A surface Hf atom (bonded to 6 O, and to Cl of the adsorbate; 1.2 Å below the adsorbate-free surface's top heavy atom) beside the adsorbed product of the step O-H* + Si2Cl6 → O-Si(SiCl3)Cl2* + HCl (SiCl3 = trichlorosilyl) on (001)-oriented monoclinic HfO2 after surface hydroxylation (7.6 × 10¹⁴ OH/cm² in bridging sites) (coverage 0.95 per nm²) was studied in r2SCAN on r2SCAN+rVV10 geometries (remark: the product may have lower forms), where its Bader charge of Hf (ground state) equals 2.62 e and its Bader charge of Hf (with the core hole, counting its charge) equals 2.74 e.